{"formula": "Ag7Ga2", "sg": "P-3m1", "case": "+2% uniaxial strain along [0001]", "xc": "DFT (PBEsol)", "DOS within ~0.2 eV of E_F [states/eV per atom]": 0.263, "σ (uniaxial, tension positive) [GPa]": 1.889}
{"formula": "Sc3HfCo4", "sg": "Pmmm, no. 47", "xc": "r2SCAN meta-GGA", "DOS within ~0.2 eV of E_F [states/eV per atom]": 0.342, "spin polarization near the Fermi level [%]": 41.85, "maximum local spin moment [μ_B]": 1.044}
{"formula": "NbWGe2Si2", "sg": "C2/m, no. 12", "case": "at 2.5 gigapascals", "xc": "WC", "DOS within ~0.2 eV of E_F [states/eV per atom]": 0.259}
{"formula": "α-WB", "sg": "I41/amd", "xc": "HSE06 hybrid DFT", "DOS within ~0.2 eV of E_F [states/eV per atom]": 0.243, "arithmetic mean of the Voigt and Reuss shear moduli [GPa]": 231.7, "Hill Young's modulus E_H [GPa]": 575.8, "c11 [GPa]": 620.6, "c12 [GPa]": 242.4, "c13 [GPa]": 245.6, "experimental value": "WB (β, orthorhombic Bf CrB-type, Cmcm): Young's modulus 608 GPa"}
{"formula": "NiCo4Pd", "sg": "P3m1, no. 156", "case": "same cell size and shape as PtCo4Pd", "xc": "DFT-LDA", "DOS within ~0.2 eV of E_F [states/eV per atom]": 0.959, "spin polarization near the Fermi level [%]": -63.71, "maximum local spin moment [μ_B]": 1.828}
{"formula": "Ca3Tl4Al2", "sg": "C2/m", "xc": "r2SCAN meta-GGA", "DOS within ~0.2 eV of E_F [states/eV per atom]": 0.373}
{"formula": "ReFeAl", "sg": "I4mm", "xc": "DFT (PBEsol)", "DOS within ~0.2 eV of E_F [states/eV per atom]": 0.907, "⟨v_F⟩ [10⁵ m/s]": 1.726}
{"formula": "MnRhCoSi", "sg": "F-43m", "case": "-1% biaxial strain in the (001) plane", "xc": "HSE06 hybrid DFT", "DOS within ~0.2 eV of E_F [states/eV per atom]": 0.211, "spin polarization near the Fermi level [%]": 65.23, "maximum local spin moment [μ_B]": 3.756}